Calculated properties

gaseous Se(NMe2)(OH)⁺, doublet, cation of: (dimethylamido)(hydroxo)selenium by ωB97X-D3(BJ) => Se Hirshfeld charge 0.54 e, Hirshfeld charge of the dimethylamido group 0.42 e, Hirshfeld charge on the hydroxyl group 0.04 e, Hirshfeld atomic spin population of selenium 0.41, Hirshfeld spin density on the NMe2 ligand 0.56, Hirshfeld spin population of the OH ligand 0.04
gaseous SeMe(iPr)⁻, doublet, in loosely held pieces, anion of: isopropyl(methyl)selenium by ωB97X-D3(BJ) (remark: the ion is at best metastable) => Se Hirshfeld charge -0.65 e, Hirshfeld atomic spin population of selenium 0.02
gaseous Se(iPr)⁻, singlet, anion of: isopropylselenium by ωB97X-D3(BJ) => Se Hirshfeld charge -0.66 e, Hirshfeld charge on the isopropyl group -0.34 e
gaseous SeCl(NCO)⁻, doublet, anion of: chloro(isocyanato)selenium by ωB97X-D3(BJ) => Se Hirshfeld charge -0.04 e, Cl Hirshfeld charge -0.48 e, Hirshfeld charge on the isocyanato ligand -0.47 e, Hirshfeld atomic spin population of selenium 0.73, Hirshfeld atomic spin population of chlorine 0.14, Hirshfeld spin population on the isocyanato ligand 0.13
gaseous SeO(OH)⁺, singlet, cation of: hydroxooxoselenium by ωB97X-D3(BJ) => Se Hirshfeld charge 0.97 e, Hirshfeld atomic charge of the terminal O on the Se centre -0.12 e, Hirshfeld charge on the hydroxyl group 0.15 e